DFT results

SevenNet-l3i5 (machine-learned potential) run on rhombohedral Ga₃Al₂N₄Sb in R3m finished: E_form = -0.64 eV/atom
HISS run on tetragonal LuCoIrGe₂ in I-4m2 finished: theoretical energy gap = 0.00 eV
OFR2 run on hexagonal Ti₆BSb₂ in P-62m finished: E_form = -0.58 eV/atom
HLE16 run on orthorhombic MgAg₂SiS₄ in Pmn2₁ finished: electron effective mass m* = 0.40 m_e
RS-DDH run on rhombohedral CsBrF₂ in R-3m finished: theoretical energy gap = 6.75 eV
DFT (r2SCAN) run on orthorhombic ScGaAlN₃ in Imm2 finished: E_form = -1.22 eV/atom
DFT (r2SCAN) run on tetragonal Cs₂CaCl₂I₂ in I4/mmm, +3% uniaxial deformation along [100], cell otherwise fixed finished: static dielectric constant ε0 = 6.4
DFT-PBEsol run on rhombohedral KInI₂ in R3m finished: frequency of the highest optical mode at Γ in the computed cell = 112.8 cm⁻¹